At the PET-MAD-S 1.6 (machine-learned potential) level, Mo6AlPt (space group Pm-3) (1 + 1 superlattice) shows a ΔH_f of -0.24 eV/atom.

According to DFT (LDA), ordered Mg0.75Zn0.25Se0.5Te0.5 (space group Pmm2, orthorhombic) has a CBM effective mass of 0.16 m_e.

At the PET-OMat-S (machine-learned potential) level, La2CoNiCu2Si4 (space group P21/m, monoclinic) (superlattice with a 2 + 2 repeat) shows a G_VRH of 57.56 GPa, an E_Hill of 147.4 GPa, a VRH Poisson's ratio of 0.281, a longitudinal wave speed c_L in a polycrystal of 5.453 km s⁻¹, an isotropic aggregate V_S of 3.009 km s⁻¹ and a Debye temperature from elastic constants of 391.5 K.

At the DFT (PBEsol) level, Cs2LaScCd2S6 (space group C2/m, monoclinic) (superlattice with a 1 + 1 repeat) shows an atomic volume of 27.8 Å³ per atom.

According to WC, δ-AuSn has an incompressibility of 86 GPa.

According to DFT (PBEsol), TiMnV4Mo2 (space group Pmmm, orthorhombic) (superlattice with a 1 + 1 repeat) has a computed band gap E_g of 0.00 eV.

According to DFT (r2SCAN), In3P2As (space group I-4m2, tetragonal) has a ΔH_f of -0.37 eV/atom.

At the PET-OMat-S (machine-learned potential) level, CsNiS2 (space group R-3m, rhombohedral) shows an atomic volume of 22.2 Å³ per atom.